At the PBEsol+SOC level, PrAgPb [P63mc] (remark: not the ground state) shows a magnetic moment of 0.70 μB/atom.
According to GGA-PBEsol, the (100) surface of CsVSSe2 [P-1] (10.9 Å film) has a magnetic moment of 0.10 μB/atom.